hexagonal LuCuGa [P63/mmc, #194]
functional: HISS+SOC
theoretical bandgap energy: 0.00 eV

tetragonal Pd8Te [I4/mmm, #139], +1% uniaxial strain along [001]
functional: DFT (r2SCAN)
N(E) within ~0.2 eV of EF: 0.975 states/eV per atom
total energy per atom referenced to zero strain: 0.249 meV per atom
uniaxial stress σ (positive in tension): 0.634 GPa

Sn2Si3C3 [Pm]
functional: DFT-PBEsol
Debye temperature derived from elastic moduli: 455.0 K

tetragonal Li5AgSb2O8 [P-4, #81]
functional: DFT (r2SCAN)
volume: 11.9 Å³ per atom

TiNbCu4Al2 [Pmm2]
functional: DFT-PBEsol
bulk resistivity at room temperature: 42.7 uOhm cm

orthorhombic Ti2WAl5 [Pmmm, #47]
functional: HSE12s
theoretical bandgap energy: 0.00 eV

CaSnO3 [R-3]
functional: hybrid DFT (HSE06)
remark: without LO-TO splitting
highest optical phonon frequency at Γ: 633 cm⁻¹

tetragonal ordered ZnS0.4Se0.6 [I-4m2, #119]
functional: DFT-PBEsol
formation energy: -0.72 eV per atom

monoclinic TaNb3Pt [Cm, #8]
functional: DFT-PBEsol
volume: 16.9 Å³ per atom

orthorhombic Ir6Zn3ZrAl2 [Immm, #71], -0.75% biaxial strain in the (100) plane
functional: hybrid DFT (HSE06)
volume: 14.0 Å³ per atom

trigonal PbRuTeO6 [P312, #149], -2% biaxial strain in the (0001) plane
functional: DFT-PBEsol
total magnetic moment per atom: 0.22 μB/atom

orthorhombic LuTaO4 [Cmc21, #36]
functional: SOGGA
remark: doubtful: it includes the strain energy of another functional's geometry
formation energy: -3.14 eV per atom

Pb4CGe3 [P-4m2]
functional: PET-OMat-S (machine-learned potential)
lowest zone-centre optic mode frequency (negative when imaginary): 26.47 cm⁻¹

CdB2O4 [Cccm]
functional: DFT-PBEsol
remark: doubtful
hole effective mass (harmonic mean over directions): 1.689 m_e

cubic LiAsF6 [Fm-3m, #225]
functional: PET-MAD-S 1.6 (machine-learned potential)
volume: 13.2 Å³ per atom

cubic CaAlNi4 [F-43m, #216]
functional: DFT (r2SCAN)
lowest zone-centre optic mode frequency (negative when imaginary): 126.0 cm⁻¹

Mo2NiGa [F-43m]
functional: HSEsol
volume: 13.8 Å³ per atom

CaPb2SnTe4 [P2/m], +2.4% uniaxial strain along [001], other dimensions held
functional: hybrid DFT (HSE06)
remark: without LO-TO splitting
highest optical phonon frequency at Γ: 165 cm⁻¹

Sn2CuIn [P4/mmm]
functional: DFT-PBEsol
formation energy: 0.19 eV per atom

rhombohedral Mo2Ru4AgAl [R-3m, #166], -3.6% uniaxial strain along [0001], other dimensions held
functional: DFT (r2SCAN)
lowest zone-centre optic mode frequency (negative when imaginary): 125.3 cm⁻¹

cubic Ni2GeO4 [Fd-3m, #227], at 8 GPa
functional: HSE12s
total magnetic moment per atom: 0.57 μB/atom

orthorhombic HgCu2Bi [Pmmn, #59]
functional: DFT-PBEsol
N(E) within ~0.2 eV of EF: 0.342 states/eV per atom

orthorhombic ordered PbSe0.5Te0.5 [Pmm2, #25]
functional: HISS
remark: without LO-TO splitting
highest optical phonon frequency at Γ: 98 cm⁻¹

tetragonal Mo2RuAg [P4mm, #99]
functional: DFT (r2SCAN)
mass per unit volume: 10.58 g/cc
average distance from each atom to its closest neighbor: 2.682 Å
a: 3.204 Å
unit-cell parameter c: 6.129 Å
⟨dNN⟩ (Ag site, 14-fold coordination): 2.969 Å